First-principles data

stannite-type Cu2MnSnS4, Br substituting for S, 25% Br / DFT (PBE) / N(E) within ~0.4 eV of E_F: 0.286 states/eV per atom / spin polarization near E_F: 43.44 % / total spin moment per cell: 4.106 μB / largest single-site spin moment (m_max): 3.764 μB
Ti2V2GeSi7 (No. 5) / DFT (PBEsol) / N(E) within ~0.4 eV of E_F: 0.375 states/eV per atom
SiO2 (No. 1), N substituting for O (site 6 of 8), 1 in 16 / DFT-LDA / total spin moment per cell: 1 μB / largest single-site spin moment (m_max): 0.288 μB
rhombohedral GeSe (R3m), sheet, 3 layers / rev-vdW-DF2 / cleavage energy E_cl: 0.89 J m-2
K6CTe (C2/m) / RPBE (remark: doubtful: it relaxed to a cell whose proportions differ from the given one's by over 8%) / theoretical band gap: 0.00 eV
LaAgTa2O7 (No. 119), Nb substituting for Ta, 1 in 8 / DFT-LDA / theoretical maximum gap around the Fermi energy: 1.019 eV / theoretical energy separation between the highest filled and lowest empty states: 1.019 eV
CoSnO3 (No. 148) / MACE-MPA-0 (machine-learned potential) / volume per atom: 11.9 Å3/atom
ZrLi (No. 129), (100) surface, 6.0 Å film / DFT-LDA / N(E) within ~0.2 eV of E_F: 1.173 states/eV per atom
ZrGeO4 (I41/a), (001) surface, 7.9 Å film / DFT (PBEsol) / EA: 3.62 eV
WIrO4 (No. 65) / DFT (PBEsol) / N(E) within ~0.2 eV of E_F: 0.269 states/eV per atom / VRH shear modulus G: 92.04 GPa / VRH-averaged elastic modulus E: 250.5 GPa
NaCuAs (No. 194), Zr substituting for Na, 1 in 8 / DFT (PBE) (remark: doubtful) / N(E) within ~0.4 eV of E_F: 0.439 states/eV per atom
face-centered cubic Au, (110) surface, 5.7 Å film / DFT-LDA / surface energy σ: 1.40 J m-2; vs experiment: Au (fcc, Fm-3m): mean surface energy = 1.4 J/m² (solid surface tension)